DFT results

the gas-phase dissociative ionization e⁻ + C2H5Cl → CH3CHCl⁺ + H + 2 e⁻ (parent molecule: chloroethane) was studied in ωB97M-V//ωB97X-D3(BJ), where its thermochemical threshold E$_{th}$(0 K) equals 11.85 eV.
A Zn atom (neighbours O at 1.89, 1.93 and 1.99 Å; H at 1.66 Å; nearest metal Zn at 2.95 Å; 1.66 Å from the defect) at interstitial H (charge -1; as H on metal; nearest metals Zn at 1.7 Å, In at 1.9 Å, Zn at 2.5 Å, Zn at 3.2 Å and In at 3.3 Å) in non-crystalline In-Zn oxide of metal composition In:Zn = 1:1 was studied in r2SCAN (remark: not checked against measurements; a learned potential made the glass; usually not the lowest form at this charge; without the cell's charged background, about 0.2 eV higher per unit of positive charge; with the core hole its sign may differ), where its Zn 1s binding energy shift in the initial-state approximation, relative to the Zn mean in the pristine film equals 0.14 eV and its Zn 1s binding energy shift without final-state effects, relative to the same atom in the absence of the defect equals 0.53 eV.
An In atom (bonded to 6 O at 2.06 to 2.50 Å) in amorphous InGaZnO$_{4}$ (sample 7, generated by quenching, no defect introduced) was studied in r2SCAN (remark: such values missed their lab check, which had only other elements; a learned potential made the glass), where its ¹¹⁵In NQCC (C_Q) equals 318 MHz and its η (EFG) equals 0.68.
the gas-phase protolysis WCl6 + (CH3)2NNH2 → W(CH3N(CH3)NH)Cl5 + HCl was studied in transition-state theory with Eckart tunneling on PW6B95-D3(BJ)//ωB97X-D3(BJ) (remark: the same calculation in ωB97M-V missed its lab check on rates), where its log10(k$_{∞}$/cm³ molecule⁻¹ s⁻¹) at 100 °C equals -24.4, its log10(k$_{∞}$/cm³ molecule⁻¹ s⁻¹) at 200 °C equals -22.6, its log10(k$_{∞}$/cm³ molecule⁻¹ s⁻¹) at 300 °C equals -21.3 and its log10(k$_{∞}$/cm³ molecule⁻¹ s⁻¹) at 400 °C equals -20.4.
$\mathrm{N_{O}}$ in o-hafnium oxide (space group Pca2$_{1}$, No. 29) (charge state 0, total spin 1/2, O site with CN = 3 (avg. O–Hf 2.10 Å), point group ≈ C1) was studied in PBEsol on HSE06 geometries (remark: the electron may be partly the host's own), where its N↑ − N↓ summed over all Hf atoms equals 0.00 electrons, its N↑ − N↓ summed over all N atoms equals 0.76 electrons and its N↑ − N↓ summed over all O atoms equals 0.24 electrons.
Within r2SCAN + harmonic transition-state theory, N migration by the interstitial mechanism in IrSi (space group Pnma) (in the slowest direction, along [100]) (remark: not checked against measurements; reaching this path from the most stable site may cost more) is found to have a base-10 logarithm of the diffusivity D (m²/s) at 100 °C of -27.0, a base-10 logarithm of the diffusivity D (m²/s) at 400 °C of -17.6, a base-10 logarithm of the diffusivity D (m²/s) at 800 °C of -13.2, an Arrhenius activation energy E$_{a}$ of diffusion at 400 °C of 1.56 eV and a common logarithm of the diffusion frequency factor D₀ in m²/s at 400 °C of -5.9.
Within r2SCAN+rVV10, a surface Si atom (bonded to H and 3 O; 1.2 Å below the adsorbate-free surface's top heavy atom) beside reacted AlHMe2 (split into C2H6Al (on O) and H (on Si)) on amorphous SiO$_{2}$ with a surface OH density of 4.1 nm⁻² (coverage 0.69 × 10¹⁴ cm⁻²) (remark: one small patch, and a learned potential made the glass; the surface is metastable, as it has a lower form; other products may be lower) is found to have a silicon–hydrogen bond length of 1.47 angstrom, a min. Si-O bond distance of 1.60 angstrom and a longest Si–O bond length of 1.65 angstrom.
Within HSE06, H_i near the amorphous SiO$_{2}$/amorphous InGaZnO$_{4}$ interface, model 2 (distance to interface 2 = 0.4 Å, in a-SiO$_{2}$, CN(O) = 1 at q = +1, CN(Zn) = 1 at q = -1) (remark: one site in one model; the H stays a proton, with its electrons on the stack's own atoms; this method missed its lab check) is found to have an A$_{iso}$(67Zn) of the atom with the highest spin population, q = 0 of 925.4 MHz.
Within r2SCAN+rVV10, monoclinic (P21/c) HfO2 with Sn on 6.25% of the cation sites (clamped to the polar phase's (001) plane at +2% biaxial strain, in its own lowest orientation, one quasi-random Hf30Sn2O64 cell) (remark: not checked against measurements) is found to have a shortest axis of the pseudocubic unit cell of 5.112 angstrom, a length of the middle pseudocubic axis of 5.116 angstrom and a longest pseudocubic axis of 5.340 angstrom.
Hf_Se in free-standing monolayer 2H-WSe$_{2}$ was studied in HSE06 (remark: such values missed their lab check), where its (+/0) donor level above the valence band equals 0.16 eV, its (+/0) donor level below the conduction band equals 1.92 eV and its charge-state transition energy E(+1/0) on the absolute vacuum scale equals -5.32 eV.
Within r2SCAN, an O atom (neighbours Ga at 1.85 Å (which has 5 O), Ga at 1.86 Å (5 O), Zn at 1.87 Å (4 O)) in non-crystalline Ga-Zn oxide of metal composition Ga:Zn = 2:1 (sample 2, generated by quenching, no defect introduced) (remark: not checked against measurements; a learned potential made the glass) is found to have an O 1s binding energy shift in the initial-state approximation, relative to the O mean in the pristine film of -0.40 eV.
Within r2SCAN+rVV10//rev-vdW-DF2, the loss of one F atom from adsorbed SiF$_{3}$ to the Ni/Si-terminated NiSi(111) surface, leaving SiF$_{2}$* and F* (remark: not checked against measurements) is found to have a ΔE$_{rxn}$ (species adsorbed separately) of -0.34 eV.
the gas-phase ion-pair formation e⁻ + AsEt → As⁻ + C2H5⁺ + e⁻ was studied in CCSD(T)//ωB97X-D3(BJ) (remark: not checked against measurements), where its thermochemical threshold E$_{th}$(0 K) equals 9.52 eV.
Within LDA on PBEsol geometries, randomly placed Sc vacancies in Al3Sc (space group Pm-3m) (5.8 per 100 lattice sites, or 23% of the Sc sites) is found to have a Fermi-level DOS per atom of 0.32 states/(eV atom).
Ir_1 on clean MgO(100) was studied in transition-state theory on rev-vdW-DF2 with r2SCAN+rVV10's prefactor (remark: the same calculation in r2SCAN+rVV10 missed its lab check on barriers; assumes that the spin changes freely along the path), where its adatom hop rate per path along the easy diffusion direction at 25 °C equals 0.026 s⁻¹, its adatom hop rate per path along the easy diffusion direction at 100 °C equals 15 s⁻¹, its adatom hop rate per path along the easy diffusion direction at 250 °C equals 20000 s⁻¹ and its adatom hop rate per path along the easy diffusion direction at 400 °C equals 1.1e+06 s⁻¹.
the decomposition of surface-bound Si$_{2}$H$_{6}$ to surface-bound SiH$_{3}$SiH$_{2}$ and H on Mo(110) with 10.7 coadsorbed Si atoms per nm² (1.12 nm² surface supercell) was studied in harmonic transition-state theory on r2SCAN+rVV10//rev-vdW-DF2 (remark: the same calculation in rev-vdW-DF2 missed its lab check on clean surfaces' barriers), where its log10 of the forward rate constant in s⁻¹ at 200 °C equals 11.3, its log10 of the forward rate constant in s⁻¹ at 300 °C equals 11.4, its log10 of the forward rate constant in s⁻¹ at 400 °C equals 11.5, its log10 of the reverse rate coefficient in s⁻¹ per surface site at 300 °C, for unit coverages of the reacting species equals 0.4 and its log10 of the reactive sticking coefficient at 300 °C equals -0.6.